First-principles data

1. PmCuSi [P6_3/mmc]: DFT-r2SCAN density 6.58 g/cm³, energy above competing phases -49 meV/atom, states at Fermi level 0.43 per eV per atom
2. alpha-Na2PtO3: DFT-r2SCAN density 7.16 g/cm³, energy above competing phases 6 meV/atom, cohesive energy 4.06 eV/atom
3. Mg3SbAs [Cmmm]: r2SCAN+rVV10 density 3.49 g/cm³, energy above competing phases 28 meV/atom, cohesive energy 2.87 eV/atom
4. Cd3AsCl3 [Pnma]: r2SCAN+rVV10 density 4.60 g/cm³, energy above competing phases 11 meV/atom, cohesive energy 2.53 eV/atom
5. CaMgAsH [P3m1]: DFT-PBE density 2.95 g/cm³, energy above competing phases 97 meV/atom, cohesive energy 2.87 eV/atom
6. BaH3BO4 [P6_3]: r2SCAN+rVV10 density 3.90 g/cm³, cohesive energy 5.03 eV/atom
7. tungsten dichloride dioxide [Pnma]: DFT-PBE density 3.98 g/cm³, energy above competing phases -30 meV/atom, cohesive energy 5.15 eV/atom [experiment: WO2Cl2 (orthorhombic): density 4.67 g/cm³ (298 K)]
8. TlP6I [C2]: r2SCAN+rVV10 density 4.21 g/cm³, cohesive energy 3.28 eV/atom
9. Hg2MoO5 [P-1]: DFT-r2SCAN density 7.34 g/cm³, energy above competing phases 38 meV/atom, cohesive energy 3.82 eV/atom
10. CePt4Al4 [I4/mmm]: DFT-r2SCAN density 11.05 g/cm³, energy above competing phases 27 meV/atom, cohesive energy 5.67 eV/atom, states at Fermi level 0.50 per eV per atom
11. LiNiZnGa [F-43m]: DFT-r2SCAN density 6.78 g/cm³, energy above competing phases -3 meV/atom, cohesive energy 2.97 eV/atom, states at Fermi level 0.32 per eV per atom
12. SrBeO2 [I-42d]: DFT-r2SCAN density 4.75 g/cm³, energy above competing phases 179 meV/atom, cohesive energy 5.62 eV/atom
13. Cu4TiSe4 [P-42m]: DFT-PBE density 5.41 g/cm³, energy above competing phases 7 meV/atom, cohesive energy 3.80 eV/atom
14. La2Os2I [P6_3/mmc]: r2SCAN+rVV10 density 9.09 g/cm³, energy above competing phases -42 meV/atom, cohesive energy 6.03 eV/atom, states at Fermi level 0.89 per eV per atom
15. Ba3P14 [Pm]: r2SCAN+rVV10 density 3.11 g/cm³, energy above competing phases 85 meV/atom, cohesive energy 3.85 eV/atom
16. Cs3MgCl5 [I4/mcm]: r2SCAN+rVV10 density 3.28 g/cm³, energy above competing phases 17 meV/atom, cohesive energy 3.52 eV/atom
17. K2CaCrCl6 [P-1]: r2SCAN+rVV10 density 2.51 g/cm³, energy above competing phases 10 meV/atom, cohesive energy 3.79 eV/atom
18. KNaTiO3 [C2/c]: DFT-r2SCAN density 3.07 g/cm³, energy above competing phases -18 meV/atom, cohesive energy 5.20 eV/atom
19. CuFeS2 [F-43m]: DFT-r2SCAN density 4.22 g/cm³, energy above competing phases 75 meV/atom, cohesive energy 4.08 eV/atom, states at Fermi level 0.50 per eV per atom [experiment: CuFeS2 (chalcopyrite, I-42d): density 4.088 g/cm³]
20. Na2CdPb [Fm-3m]: DFT-r2SCAN density 5.84 g/cm³, energy above competing phases 133 meV/atom, cohesive energy 1.62 eV/atom, states at Fermi level 0.51 per eV per atom
21. Li15Ga4 [P-1]: DFT-PBE density 2.03 g/cm³, energy above competing phases 5 meV/atom, cohesive energy 2.02 eV/atom, states at Fermi level 0.29 per eV per atom
22. UIrSi3 [I4mm]: DFT-PBE density 10.06 g/cm³, energy above competing phases 28 meV/atom, cohesive energy 6.01 eV/atom, states at Fermi level 0.84 per eV per atom
23. VB3O6 [P2_1/m]: r2SCAN+U density 2.61 g/cm³, energy above competing phases 133 meV/atom
24. aluminum oxybromide [Pmmn]: r2SCAN+D4 density 4.12 g/cm³, energy above competing phases 53 meV/atom
25. LaPtH3 [Cmcm]: DFT-r2SCAN density 9.35 g/cm³, energy above competing phases 44 meV/atom, cohesive energy 3.98 eV/atom, states at Fermi level 0.36 per eV per atom
26. Ni2CoSn [Cmcm]: DFT-PBEsol density 9.87 g/cm³, states at Fermi level 0.97 per eV per atom
27. Ni2PdCl6 [C2/m]: r2SCAN+U density 3.68 g/cm³, energy above competing phases 29 meV/atom
28. La6NiI10 [P-1]: r2SCAN+rVV10 density 5.12 g/cm³, energy above competing phases 33 meV/atom, cohesive energy 4.11 eV/atom
29. EuPtSb [F-43m]: DFT-r2SCAN density 10.17 g/cm³, energy above competing phases 145 meV/atom, cohesive energy 4.46 eV/atom, states at Fermi level 1.65 per eV per atom
30. FeCoSi2 [P2_1]: DFT-r2SCAN density 6.63 g/cm³, energy above competing phases -12 meV/atom, cohesive energy 5.08 eV/atom, states at Fermi level 0.14 per eV per atom
31. aluminum metaborate [P6_3mc]: DFT-r2SCAN density 2.44 g/cm³, energy above competing phases 68 meV/atom, cohesive energy 6.61 eV/atom
32. BaCaCdSb2 [Cmc2_1]: DFT-PBE density 5.25 g/cm³, energy above competing phases -42 meV/atom, cohesive energy 2.88 eV/atom